Calculated properties

According to CCSD(T)//PBE0-D3(BJ), the gas-phase reaction ZnMe2 + NH3 → ZnMe(NH2) + CH4 (remark: not checked against measurements) has a reaction enthalpy at 298 K of -37.1 kJ mol⁻¹.